Computed values

Q: What does r²SCAN+rVV10 give for polar orthorhombic (Pca21) ZrO2 with Be on 3.12% of the cation sites and compensating vacancies on 1.56% of the O sites ((111) film at -2% biaxial strain, one quasi-random Zr31BeO63 cell, uniform polarization reversal with oxygen crossing the cation planes, through Pbcm) (remark: not checked against measurements)?
A: The polarization switching barrier is 113.4 meV per formula unit, the total energy change on polarization reversal with the dopant configuration frozen is 8.6 meV per formula unit, the c-axis spontaneous polarization, half the polarization change on switching is 70.8 μC cm⁻² and the OOP spontaneous polarization is 42.4 μC cm⁻².

Q: What does DFT (PBEsol) give for La:Hf0.5Zr0.5O2 in the antipolar Pbca phase, 12.5 cation% La, with compensating V_O on 3.12% of O sites (εxx = εyy = +2% referred to the polar phase's (001) plane, this phase's own lowest-energy orientation, one SQS realization, Hf14Zr14La4O62) (remark: not checked against measurements)?
A: The pseudocubic short-axis length is 5.009 Å, the second-longest pseudocubic lattice parameter is 5.208 Å and the max(apc, bpc, cpc) is 5.384 Å.

Q: What does PBE0-D3(BJ) on r²SCAN+rVV10 geometries give for the reaction Si-O + CH3OH → Si-OCH3 + H-O of one molecule with one Si-O bond in amorphous HfSiO4 (at one 1.62 Å bond picked for a low transition state, with the attacked Si bonded to 4 O, and the leaving O to 1 Si and 2 Hf at angles of 93° and 171° to the bond) (remark: not checked against measurements; a learned potential made the glass; other bonds change too; the search is unsure in glasses with a metal)?
A: The energy of the pre-reaction complex relative to the gas-phase molecule and the bare glass is -0.69 eV.

Task: estimate the PBEsol ΔSCF on r²SCAN+rVV10 geometries result for a C atom (in C2H5Zn; bonded to 2 H, C and Zn) of the adsorbed product of the step O-H* + ZnEt2 → O-ZnEt* + C2H6 on OH/H2O-terminated GaN(0001) (3:1, one adsorbate on each top Ga atom) (surface coverage 0.95 nm⁻²) (remark: its lab check passed, but had no case like this; the slab has an unscreened polarization field; the surface is metastable, as it has a lower form; the slab's own field lowers the top's lines by roughly 0.2 eV against the substrate's; the product may have lower forms).
Answer: C 1s binding energy (referenced to the vacuum level of the adsorbate-free surface, calibrated to one measured line) 288.14 eV

Task: estimate the HSE06-D3(BJ)//r²SCAN+rVV10 result for the etch step (*N)2(*NH)SiH + HF(g) + H2O(g) → (*N)2SiHF···*NH2 + H2O(g) (HF adding across the Si-N back bond (to *NH), with H2O as the proton's relay) on β-Si3N4(0001) with 6.0 Si-H and 6.0 NH per nm² (1.50 nm² surface cell).
Answer: computed electronic gap of the starting thin slab model, counting surface states 4.91 eV, slab valence band maximum (VBM) including surface states, relative to vacuum, before reaction -5.74 eV, E_LUMO − E_vac of the slab before reaction -0.83 eV, computed electronic gap of the thin slab model at the TS geometry, counting surface states 4.98 eV, computed post-step slab gap (thin slab, incl. surface states, free of gaseous products) 4.97 eV and slab HOMO energy vs. vacuum after reaction, with any gas-phase product removed -6.04 eV

Task: estimate the DD-RSH-CAM result for chromium replacing magnesium in MgZn3Se4 (space group P-43m) (ordered alloy) (remark: this method missed its lab check on levels).
Answer: emission bandwidth at 300 K for electron capture by a center of charge +1 0.37 eV

Task: estimate the optB88-vdW//rev-vdW-DF2 result for H2* → 2 H* on aluminum/nickel-terminated NiAl(110) precovered with 8.5 CH3* per square nanometre (surface cell area 0.94 nm²) (remark: the same calculation in rev-vdW-DF2 missed its lab check on clean surfaces' barriers; DFT didn't follow the whole path).
Answer: intrinsic activation energy of the surface step, from the adsorbed reactant 0.93 eV, reverse barrier referenced to the products adsorbed separately 1.20 eV and transition-state energy relative to the gas-phase reactant 0.86 eV

Task: estimate the DFT (r2SCAN) result for Rh migration by the interstitial mechanism in Mo3Si (space group Pm-3n) (remark: not checked against measurements).
Answer: barrier to long-range 3D migration 0.93 eV and solution energy at the highest saddle point, relative to bulk Rh 6.92 eV

Task: estimate the DLPNO-CCSD(T)/CBS//B3LYP-D4 plus ωB97M-V/SMD solvation result for HF-induced Si-Br cleavage in Si(SiH3)3-Br (halogen-etched Si cluster model, aqueous) (1 explicit waters beyond the reactants, c(etchant) = 1 mol/L, associative) (remark: this method missed its lab check; the change with temperature is unreliable).
Answer: log10 of the Eyring rate constant per bond (s⁻¹) at 80 °C and 1 M etchant 4.2

Task: estimate the r²SCAN on r²SCAN+rVV10 geometries result for an S atom (bonded to H and C, and to Ti of the surface) of intact adsorbed HexSH on hydroxylated anatase TiO2(001) slab with 4.7 terminally bound OH per nm² of surface (surface coverage 0.78 nm⁻²) (remark: the real surface's full reconstruction is left out).
Answer: ground-state Bader charge of S 0.07 e, final-state Bader charge of S, including the core-hole charge -0.04 e and adsorbate's uptake of Bader electrons in response to core ionisation (overstates the charge transfer) 0.17

Task: estimate the r²SCAN+rVV10 result for sphalerite-type GaN with Zn and W occupying 12.5% and 4.17% of the cation sublattice, respectively (unstressed, disorder represented by a single Ga40Zn6W2N48 quasirandom cell).
Answer: average QTAIM atomic charge of Ga 1.65 e, average QTAIM atomic charge of Zn 1.10 e, average QTAIM atomic charge of W 2.47 e and average QTAIM atomic charge of N -1.62 e

Q: What does optB86b-vdW give for a bilayer of GaSe-type In2SeTe (Se-In-In-Te from the bottom) in AbbA BccB stacking (stacking sequence read from the bottom up, capital letters denote anions) (remark: not checked against measurements)?
A: The electrostatic potential of the top vacuum region relative to the bottom one is 481.7 mV, the frequency of the shearing vibration between rigid layers is 13.3 1/cm and the ω_LBM (rigid layers) is 21.9 1/cm.

Q: What does DD-r²SCAN give for a nitrogen–vacancy defect pair (N_O–V_O) in corundum (Al2O3) (overall spin moment 0 μB when the defect charge is +3, 1 μB when it is +2, metastable arrangement when it is +2) (remark: it has rearranged away from the named sites)?
A: The (+3/+2) defect level above the top of the valence band is 2.17 eV and the (+3/+2) defect level below the bottom of the conduction band is 7.98 eV.

Task: estimate the PBEsol on HSE06 geometries result for a scandium–tantalum defect pair (Sc_Hf–Ta_Hf) in HfO2 (space group Pca2_1) (charge -1, spin 1/2, about C1 symmetry, nucleus: Ta with 7 O at 1.98 to 2.33 Å, part of the defect and with the most spin) (remark: transition-metal guests' couplings missed their lab check; much of the isotropic part may be the PAW potential's error; the PAW potential made test molecules' isotropic parts too large; the electron may be partly the host's own; the orbital term is left out, and may be large; the isotropic part lacks core polarization).
Answer: ¹⁸¹Ta isotropic hyperfine constant a -261 MHz

Q: What does r²SCAN molecular dynamics give for the recoil ejection of Al from the surface of (111) surface of aluminum, initially bare, with 14.5 oxygen atoms added per square nanometer (one trajectory following a 10.19 eV push of Al directly away from the surface along its normal, 9 Al-Al and 3 Al-O bonds holding it, 0.72 Å beneath the uppermost atom, 0.83 nm² cell at 0 K)?
A: The restoring force F acting on the recoiling Al atom at 53.35 fs is 1.60 eV/Å, the restoring force F acting on the recoiling Al atom at 64.4 fs is 1.87 eV/Å, the restoring force F acting on the recoiling Al atom at 81 fs is 1.22 eV/Å and the restoring force F acting on the recoiling Al atom at 102 fs is 0.36 eV/Å.

Task: estimate the DFT (r2SCAN) result for a Si vacancy near the interface of nitridated SiO2 with the polar faces of 4H-SiC (5.8 Å into the 4H-SiC from interface 1, the Si face, (0001), of 4H-SiC against nitrided SiO2, at a site bonded to 4 C) (remark: one site in one model; the same calculation in HSE06 missed its lab check).
Answer: thermodynamic charge-state transition energy (-1/-2) measured from the valence band top of 4H-SiC 1.96 eV